Simulation summary

r2SCAN+U gives SrFeIrO5 [P-1] an average Bader volume of Sr of 16.4 Å³, an average Bader volume of Fe of 9.8 Å³, an average Bader volume of Ir of 11.3 Å³ and an average Bader volume of O of 13.4 Å³.

r2SCAN+rVV10 predicts that MnS6Sr5 [C2/m] has an average Bader volume of Sr of 18.5 Å³, an average Bader volume of Mn of 13.8 Å³ and an average Bader volume of S of 33.4 Å³.

r2SCAN+rVV10 predicts that PaScTe4 [P2/m] has an average Bader volume of Sc of 11.9 Å³, an average Bader volume of Pa of 21.9 Å³ and an average Bader volume of Te of 42.9 Å³.

r2SCAN+U predicts that La2NiIrO6 [P21/c] has an average Bader volume of La of 17.3 Å³, an average Bader volume of Ni of 8.5 Å³, an average Bader volume of Ir of 11.9 Å³ and an average Bader volume of O of 11.6 Å³.

r2SCAN meta-GGA predicts that Fe4HfSn [F-43m] has an average Bader volume of Hf of 14.2 Å³, an average Bader volume of Fe of 13.4 Å³ and an average Bader volume of Sn of 20.2 Å³.

r2SCAN+rVV10 gives BaCs6O4 [P6_3mc] an average Bader volume of Cs of 33.5 Å³, an average Bader volume of Ba of 24.0 Å³ and an average Bader volume of O of 19.5 Å³.

r2SCAN+rVV10 predicts that C6H10Cl6N4Sn [P2_1/c] has an average Bader volume of Sn of 12.4 Å³, an average Bader volume of C of 9.8 Å³, an average Bader volume of N of 13.2 Å³, an average Bader volume of H of 4.4 Å³ and an average Bader volume of Cl of 31.6 Å³.

r2SCAN meta-GGA predicts that MgSiP2 (magnesium silicon diphosphide) [Pna2_1] has an average Bader volume of Mg of 6.8 Å³, an average Bader volume of Si of 8.8 Å³ and an average Bader volume of P of 34.1 Å³.

r2SCAN meta-GGA predicts that Ag2PtY3 [P-3m1] has an average Bader volume of Y of 16.1 Å³, an average Bader volume of Pt of 33.6 Å³ and an average Bader volume of Ag of 27.3 Å³.

r2SCAN meta-GGA gives GaHfPd [P-62m] an average Bader volume of Hf of 14.0 Å³, an average Bader volume of Pd of 21.0 Å³ and an average Bader volume of Ga of 16.2 Å³.

r2SCAN+rVV10 predicts that Tl2TeO3 [P21/c] has an average Bader volume of Tl of 27.1 Å³, an average Bader volume of Te of 19.2 Å³ and an average Bader volume of O of 14.9 Å³.

r2SCAN+U gives Co2Li5MnO8 [P1] an average Bader volume of Li of 2.8 Å³, an average Bader volume of Co of 6.9 Å³, an average Bader volume of Mn of 6.5 Å³ and an average Bader volume of O of 11.8 Å³.

r2SCAN+U gives Co2O7Pt2 [Fd-3m] an average Bader volume of Co of 9.2 Å³, an average Bader volume of Pt of 12.2 Å³ and an average Bader volume of O of 10.2 Å³.

r2SCAN+U predicts that AlNiO4Zn [C2/c] has an average Bader volume of Zn of 10.3 Å³, an average Bader volume of Al of 3.2 Å³, an average Bader volume of Ni of 7.5 Å³ and an average Bader volume of O of 11.6 Å³.

r2SCAN meta-GGA predicts that Al10CaCr2 [P4/nmm] has an average Bader volume of Ca of 13.6 Å³, an average Bader volume of Cr of 17.6 Å³ and an average Bader volume of Al of 16.7 Å³.

r2SCAN meta-GGA predicts that Ag11Ba3 [Immm] has an average Bader volume of Ba of 26.6 Å³ and an average Bader volume of Ag of 23.7 Å³.

r2SCAN+rVV10 predicts that Br6Fr5Na [C2/m] has an average Bader volume of Fr of 45.6 Å³, an average Bader volume of Na of 11.3 Å³ and an average Bader volume of Br of 47.9 Å³.

r2SCAN meta-GGA predicts that V2RuN [P63/mmc] has an average Bader volume of V of 8.7 Å³, an average Bader volume of Ru of 17.8 Å³ and an average Bader volume of N of 9.2 Å³.

r2SCAN meta-GGA gives AlCoCuSe4 [P4_122] an average Bader volume of Cu of 14.8 Å³, an average Bader volume of Co of 10.4 Å³, an average Bader volume of Al of 5.4 Å³ and an average Bader volume of Se of 25.6 Å³.

r2SCAN meta-GGA predicts that Ge10Rh4Y5 [P4/mbm] has an average Bader volume of Y of 15.5 Å³, an average Bader volume of Rh of 20.2 Å³ and an average Bader volume of Ge of 20.4 Å³.

r2SCAN meta-GGA predicts that Au2MgPd8 [C2/m] has an average Bader volume of Mg of 5.3 Å³, an average Bader volume of Pd of 16.3 Å³ and an average Bader volume of Au of 17.2 Å³.

r2SCAN meta-GGA gives LaPdAuGe2 [P4/nmm] an average Bader volume of La of 21.9 Å³, an average Bader volume of Pd of 20.4 Å³, an average Bader volume of Au of 22.6 Å³ and an average Bader volume of Ge of 17.9 Å³.

r2SCAN+U gives Cr2MnO8Rb [P-1] an average Bader volume of Rb of 26.2 Å³, an average Bader volume of Mn of 7.7 Å³, an average Bader volume of Cr of 7.3 Å³ and an average Bader volume of O of 16.5 Å³.

r2SCAN meta-GGA gives VH2 (vanadium dihydride) [I4/mmm] an average Bader volume of V of 9.7 Å³ and an average Bader volume of H of 5.1 Å³.